Simulation summary

According to PBEsol, Ba2Mg3O5 (space group Immm) has a bulk modulus B_0 of 105 GPa.
At the PBEsol level, NbAsS (space group Immm) (-1.5% uniaxial deformation along [001]) shows a theoretical bandgap energy of 0.00 eV.
At the HSE06 level, Pb2Sn2Se2TeS (space group Cm) (+1.6% uniaxial deformation along [010]) shows a theoretical bandgap energy of 0.51 eV.
According to PBEsol, half-Heusler ZrPdSn (biaxially strained by +1% in the (111) plane) has a strain energy of 2.936 meV/atom and a direction-averaged in-plane stress σ_ip (positive for tension) of 2.357 GPa.
According to HSE06, CdMg4S4Se (space group I-4m2) (-4.5% (110) biaxial strain, out-of-plane dimension fixed) has a theoretical lowest direct band-gap energy E_dir of 3.930 eV.
According to SevenNet-l3i5 (machine-learned potential), SnSiGe2 (space group R3m) (biaxially strained by +3% in the (0001) plane) has a volume of 26.1 Å3/atom.
According to TM, CdIn4Sb4S (space group R3m) has a volume of 32.7 Å3/atom.
At the HSE06 level, Zr3MnO (space group Pm-3m) (-3% uniaxial strain along [110], other dimensions held) shows a theoretical bandgap energy of 0.00 eV.
According to r2SCAN, TiPd2In (space group Fm-3m) (remark: without LO-TO splitting) has a highest phonon wavenumber at q = 0 (without LO–TO splitting) of 186 1/cm.
According to BLYP, Mo4GeSn3 (space group P-43m) has a theoretical bandgap energy of 0.00 eV.
According to r2SCAN, SrMg2Si2 (space group I4/mmm) (in the BaMg2Si2 lattice) has a theoretical bandgap energy of 0.00 eV.
At the r2SCAN level, SnGePb (space group P3m1) shows a single-crystal elastic constant C33 of 80.57 GPa, a single-crystal elastic constant C44 of 17.32 GPa, a Poisson's ratio (Hill) of 0.311, an aggregate compressional wave velocity V_P of 3.124 km/s, a transverse sound velocity v_t of the polycrystalline aggregate of 1.636 km/s and a Debye temperature from elastic constants of 170.1 K.
At the PBEsol+D3(BJ) level, SiCN2 (space group Pmn2_1) (biaxially strained by +3% in the (001) plane) shows an ε_∞ (isotropic average) of 5.657 and a direction-averaged n(0) of 2.378.
According to PBEsol, columbite TiO2 (+1.2% uniaxial deformation along [010]) has a lowest optical-branch frequency at the BZ center (negative for an imaginary mode) of 144.6 1/cm, an ε_∞ (isotropic average) of 7.400 and a direction-averaged n(0) of 2.720. When unstrained TiO2 (phase not stated) is measured, the refractive index is 2.584 (single crystal). When unstrained TiO2 (rutile, P42/mnm) is measured, the electronic permittivity is 7.
According to HSE06, Mg4ZnS3Se2 (space group Cm) has a formation energy per atom of -1.38 eV per atom.
At the rVV10 level, W3MoS3Se5 (space group P3m1) (+2% biaxial strain in the (0001) plane) (remark: without LO-TO splitting) shows a highest phonon wavenumber at q = 0 (without LO–TO splitting) of 386 1/cm.